Computed values

Crystal	Space group	System	Method	Remark	⁹¹Zr anisotropic hyperfine coupling constant b (A∥ = a + 2b) [MHz]
monoclinic O2Zr	P2_1/c	Zr-site Ti next to O-site N (Ti_{Zr}–N_{O}), charge 0, spin 1/2, on the O site with 3 Zr at a mean 2.09 Å, about C1 symmetry, nucleus: Zr with 6 O at 2.05 to 2.25 Å and 1 N at 2.18 Å, 2.18 Å from the atom with the most spin	DD-PBE0 on HSE06 geometries	hardly checked against measurements for such a metal; this charge is never the stable one; the isotropic part lacks core polarization	-1.36